We ran r2SCAN+rVV10 on In3SnTe4 (I4/mmm, no. 139) and found that its reflectance at 450 nm is 58 %, its reflectance at 550 nm is 56 %, its reflectance at 633 nm is 46 % and its reflectance at 650 nm is 45 %.
We ran r2SCAN on Y2Rh5GeB2 (P4/mbm, no. 127) and found that its reflectance at 450 nm is 46 %, its reflectance at 550 nm is 49 %, its reflectance at 633 nm is 47 % and its reflectance at 650 nm is 47 %.
When GdRhIn (P-62m) is calculated with r2SCAN, the reflectance at 450 nm is 54 %, the reflectance at 550 nm is 50 %, the reflectance at 633 nm is 50 % and the reflectance at 650 nm is 49 %.
We ran r2SCAN on Pd2CuZn3 (P-3m1, no. 164) and found that its reflectance at 450 nm is 46 %, its reflectance at 550 nm is 71 %, its reflectance at 633 nm is 86 % and its reflectance at 650 nm is 89 %.
We ran r2SCAN on SrIrZnGa2 (P4/mmm, no. 123) and found that its reflectance at 450 nm is 44 %, its reflectance at 550 nm is 41 %, its reflectance at 633 nm is 39 % and its reflectance at 650 nm is 38 %.
When ScTi2Co2 (I4/mmm, no. 139) is calculated with r2SCAN, the reflectance at 450 nm is 53 %, the reflectance at 550 nm is 53 %, the reflectance at 633 nm is 53 % and the reflectance at 650 nm is 53 %.
When Ca3Ni7Sn2 (R-3m, no. 166) is calculated with r2SCAN, the reflectance at 450 nm is 44 %, the reflectance at 550 nm is 54 %, the reflectance at 633 nm is 59 % and the reflectance at 650 nm is 60 %.
We ran r2SCAN on NiPt2 (Immm, no. 71) and found that its reflectance at 450 nm is 66 %, its reflectance at 550 nm is 71 %, its reflectance at 633 nm is 73 % and its reflectance at 650 nm is 72 %.
When La2Cu3Zn6 (P-62m, no. 189) is calculated with r2SCAN, the reflectance at 450 nm is 57 %, the reflectance at 550 nm is 63 %, the reflectance at 633 nm is 69 % and the reflectance at 650 nm is 70 %.
We ran r2SCAN on MgTiIrCu (F-43m) and found that its reflectance at 450 nm is 42 %, its reflectance at 550 nm is 49 %, its reflectance at 633 nm is 53 % and its reflectance at 650 nm is 52 %.
We ran r2SCAN on NbCo4Ru (F-43m, no. 216) and found that its reflectance at 450 nm is 54 %, its reflectance at 550 nm is 60 %, its reflectance at 633 nm is 58 % and its reflectance at 650 nm is 59 %.
When Mg13Al14 (Im-3m) is calculated with r2SCAN, the reflectance at 450 nm is 90 %, the reflectance at 550 nm is 89 %, the reflectance at 633 nm is 89 % and the reflectance at 650 nm is 89 %.
When Ba2LaAg2TaO8 (P4/mmm, no. 123) is calculated with r2SCAN, the reflectance at 450 nm is 11 %, the reflectance at 550 nm is 8 %, the reflectance at 633 nm is 12 % and the reflectance at 650 nm is 14 %.
We ran r2SCAN on Sc3RuRh2 (P4/mmm, no. 123) and found that its reflectance at 450 nm is 36 %, its reflectance at 550 nm is 39 %, its reflectance at 633 nm is 54 % and its reflectance at 650 nm is 56 %.
We ran r2SCAN on TiRh (Cmcm) and found that its reflectance at 450 nm is 53 %, its reflectance at 550 nm is 50 %, its reflectance at 633 nm is 54 % and its reflectance at 650 nm is 55 %.
We ran r2SCAN on ScAuGa (P-62m, no. 189) and found that its reflectance at 450 nm is 50 %, its reflectance at 550 nm is 53 %, its reflectance at 633 nm is 55 % and its reflectance at 650 nm is 55 %.
When CuAu5Zn6 (Immm, no. 71) is calculated with r2SCAN, the reflectance at 450 nm is 61 %, the reflectance at 550 nm is 66 %, the reflectance at 633 nm is 72 % and the reflectance at 650 nm is 75 %.
When RuAl2 (I4/mmm, no. 139) is calculated with r2SCAN, the reflectance at 450 nm is 51 %, the reflectance at 550 nm is 44 %, the reflectance at 633 nm is 44 % and the reflectance at 650 nm is 43 %.
When FeAl (P4/mmm) is calculated with r2SCAN, the reflectance at 450 nm is 44 %, the reflectance at 550 nm is 46 %, the reflectance at 633 nm is 47 % and the reflectance at 650 nm is 47 %.
We ran r2SCAN on ScGaSi (Cmcm, no. 63) and found that its reflectance at 450 nm is 54 %, its reflectance at 550 nm is 58 %, its reflectance at 633 nm is 55 % and its reflectance at 650 nm is 55 %.
We ran r2SCAN on Y2RhIr3Ge4 (P-4m2, no. 115) and found that its reflectance at 450 nm is 44 %, its reflectance at 550 nm is 52 %, its reflectance at 633 nm is 54 % and its reflectance at 650 nm is 55 %.
When SrLaPt2 (Amm2, no. 38) is calculated with r2SCAN, the reflectance at 450 nm is 49 %, the reflectance at 550 nm is 45 %, the reflectance at 633 nm is 43 % and the reflectance at 650 nm is 43 %.
When SrPdSi2 (Cmcm, no. 63) is calculated with r2SCAN, the reflectance at 450 nm is 35 %, the reflectance at 550 nm is 39 %, the reflectance at 633 nm is 49 % and the reflectance at 650 nm is 50 %.
We ran r2SCAN on Ti4ZnSbN2 (P-6m2, no. 187) and found that its reflectance at 450 nm is 56 %, its reflectance at 550 nm is 56 %, its reflectance at 633 nm is 56 % and its reflectance at 650 nm is 56 %.